crystal  symmetry  theory  formation energy [eV per atom]
tetragonal Mn2BeAs2 (manganese beryllium arsenide)  P4_2/nmc  r²SCAN  -0.28
rhombohedral LiMoAsS  R3m  r2SCAN+rVV10  -0.83
orthorhombic MgZn2FeSn2O8  P222_1  r2SCAN+U  -1.99
orthorhombic Sr5As2O2  Pbam  r²SCAN  -2.07
TiSiB  Pmmm  r²SCAN  -0.70
Ti2RhCu2Ge2Si2  P4/nmm  r²SCAN  -0.46
monoclinic Ca4AuSb3 (calcium gold antimonide)  Cc  r²SCAN  -1.08
tetragonal Lu2FeCoC2 (lutetium iron cobalt carbide)  P4_2/mcm  r²SCAN  -0.38